Simulation summary

| formula | symmetry | case | method | remark | distance from the Bi atom to its nearest neighbour, N (charge +1) [Å] | displacement of the Bi atom from the lattice site (charge +1) [Å] |
|---|---|---|---|---|---|---|
| Si2CN4 (silicon carbodiimide nitride) | No. 41 | Bi substituting for C (BiC) | DFT-r2SCAN | this charge state isn't settled | 2.10 | 1.58 |